First-principles data

ScPdCu (I4mm)
functional: WC
electronic density of states near the Fermi level (within about 0.2 eV): 0.616 states/eV per atom
Fermi velocity averaged over the Fermi surface: 3.998 10⁵ m/s

TiCu2Ga (F-43m)
functional: WC
electronic density of states near the Fermi level (within about 0.2 eV): 0.510 states/eV per atom
Fermi velocity averaged over the Fermi surface: 3.812 10⁵ m/s

CaHfNbIr2 (I-4m2), lattice fixed to that of CaTiNbIr2
functional: r2SCAN-L
electronic density of states near the Fermi level (within about 0.2 eV): 0.547 states/eV per atom

RuPdSi (F-43m)
functional: r²SCAN
electronic density of states near the Fermi level (within about 0.2 eV): 0.653 states/eV per atom
Fermi velocity averaged over the Fermi surface: 5.440 10⁵ m/s
Voigt–Reuss–Hill shear modulus: 68.23 GPa
modulus of elasticity (Hill average): 184.7 GPa
c11: 386.5 GPa
c12: 122.0 GPa

A15 V3Ir
functional: r2SCAN+SOC
electronic density of states near the Fermi level (within about 0.2 eV): 0.526 states/eV per atom

ordered Sn0.25Ge0.75 (R-3m)
functional: DFT-LDA
electronic density of states near the Fermi level (within about 0.2 eV): 0.034 states/eV per atom

CaAuZn2 (R3m)
functional: GGA-PBEsol
electronic density of states near the Fermi level (within about 0.2 eV): 0.461 states/eV per atom
Fermi velocity averaged over the Fermi surface: 7.244 10⁵ m/s
Voigt–Reuss–Hill shear modulus: 23.81 GPa
modulus of elasticity (Hill average): 61.93 GPa
c11: 127.7 GPa
c12: 59.37 GPa

ordered MoSe0.5Te1.5 (Pm), uniaxial [100] strain of +1.5%
functional: DFT-LDA
electronic density of states near the Fermi level (within about 0.2 eV): 0.396 states/eV per atom
strain-induced change in total energy: 1.785 meV/atom
tension-positive uniaxial stress: 1.637 GPa

TiRuGe (P-62m)
functional: DFT-LDA
electronic density of states near the Fermi level (within about 0.2 eV): 0.637 states/eV per atom

Zr6CuIn (Pm-3)
functional: SCAN+rVV10
electronic density of states near the Fermi level (within about 0.2 eV): 0.863 states/eV per atom

Heusler Pd2InMg
functional: GGA-PBEsol
electronic density of states near the Fermi level (within about 0.2 eV): 0.378 states/eV per atom
Fermi velocity averaged over the Fermi surface: 9.536 10⁵ m/s
isotropically averaged Drude plasma energy: 7.815 eV
ρ0λ averaged over transport directions: 8.241 10⁻¹⁶ Ω m²

Mo4ZnAlC2 (P-6m2)
functional: GGA-PBEsol
electronic density of states near the Fermi level (within about 0.2 eV): 0.496 states/eV per atom
Voigt–Reuss–Hill shear modulus: 120.0 GPa
modulus of elasticity (Hill average): 301.1 GPa
c11: 356.3 GPa
c12: 99.60 GPa
c13: 154.3 GPa

NbMoSSe3 (P3m1)
functional: GFN1-xTB (tight binding)
remark: doubtful: it relaxed to a cell whose proportions differ from the given one's by over 8%
electronic density of states near the Fermi level (within about 0.2 eV): 0.831 states/eV per atom

TiNiGe (P-6m2), lattice fixed to that of TiIrGe
functional: GGA-PBEsol
electronic density of states near the Fermi level (within about 0.2 eV): 0.738 states/eV per atom
Fermi velocity averaged over the Fermi surface: 2.499 10⁵ m/s

Ti3MoIr2 (Cmmm)
functional: HSE
electronic density of states near the Fermi level (within about 0.2 eV): 0.191 states/eV per atom
Voigt–Reuss–Hill shear modulus: 125.9 GPa
modulus of elasticity (Hill average): 321.0 GPa
Poisson's ratio (Hill): 0.275
longitudinal sound speed in the polycrystalline material: 5.898 km s⁻¹
polycrystalline transverse sound velocity: 3.287 km s⁻¹

V4RhAu3 (I4/mmm)
functional: HSE12
remark: doubtful: a missing or small moment may come from starting with too little spin, or none
electronic density of states near the Fermi level (within about 0.2 eV): 0.440 states/eV per atom

ScIrCo4 (F-43m)
functional: r2SCAN+rVV10
electronic density of states near the Fermi level (within about 0.2 eV): 0.781 states/eV per atom
spin polarization around the Fermi energy: -61.85 %
largest atomic spin magnetic moment: 1.897 Bohr magnetons

ZnCu5 (P4/mmm)
functional: HSE
electronic density of states near the Fermi level (within about 0.2 eV): 0.239 states/eV per atom

Ca2MnO3 (Immm)
functional: PBEsol+SOC
electronic density of states near the Fermi level (within about 0.2 eV): 0.173 states/eV per atom
largest atomic spin magnetic moment: 2.990 Bohr magnetons
largest absolute orbital contribution to an atom's magnetic moment: 0.026 Bohr magnetons

Mo2IrRh (Cmmm)
functional: DFT-LDA
electronic density of states near the Fermi level (within about 0.2 eV): 0.541 states/eV per atom
Fermi velocity averaged over the Fermi surface: 6.433 10⁵ m/s

Sr2GaSi3 (Pmm2)
functional: r²SCAN
electronic density of states near the Fermi level (within about 0.2 eV): 0.407 states/eV per atom
isotropically averaged Drude plasma energy: 4.372 eV
ρ0λ averaged over transport directions: 18.04 10⁻¹⁶ Ω m²

MoSi2-type Au2Al (I4/mmm), +3% biaxial strain in the (110) plane
functional: DFT-LDA
electronic density of states near the Fermi level (within about 0.2 eV): 0.218 states/eV per atom
Fermi velocity averaged over the Fermi surface: 11.98 10⁵ m/s
average in-plane stress (σxx + σyy)/2 (tensile > 0): 4.118 GPa

Ba2Rh (Fm-3m)
functional: WC+SOC
electronic density of states near the Fermi level (within about 0.2 eV): 0.793 states/eV per atom
Fermi velocity averaged over the Fermi surface: 4.031 10⁵ m/s

Cu2HgPbSSe3 (Cm), lattice fixed to that of Cu2HgGeSSe3
functional: DFT-LDA
electronic density of states near the Fermi level (within about 0.2 eV): 0.179 states/eV per atom

Ga3AlN2Sb2 (Cm)
functional: HSE
remark: doubtful
electronic density of states near the Fermi level (within about 0.2 eV): 0.090 states/eV per atom

AgInS2 (P3m1)
functional: r²SCAN
electronic density of states near the Fermi level (within about 0.2 eV): 0.140 states/eV per atom

ScPtGa (P-62m)
functional: BEEF-vdW
electronic density of states near the Fermi level (within about 0.2 eV): 0.663 states/eV per atom

Ta2Se (P4/nmm)
functional: DFT-LDA
electronic density of states near the Fermi level (within about 0.2 eV): 0.619 states/eV per atom

AgCu2InSe4 (I-42m)
functional: HSE
electronic density of states near the Fermi level (within about 0.2 eV): 0.552 states/eV per atom

ScSe (P-6m2)
functional: MS-PBEl
electronic density of states near the Fermi level (within about 0.2 eV): 1.332 states/eV per atom
Fermi velocity averaged over the Fermi surface: 2.421 10⁵ m/s
E − E(P63/mmc): 89.21 meV/atom

ordered SnSSe0.5Te0.5 (P3m1)
functional: r2SCAN+rVV10+SOC
electronic density of states near the Fermi level (within about 0.2 eV): 0.197 states/eV per atom

TiTaRu4Al2 (P4/mmm)
functional: optB88-vdW
electronic density of states near the Fermi level (within about 0.2 eV): 0.623 states/eV per atom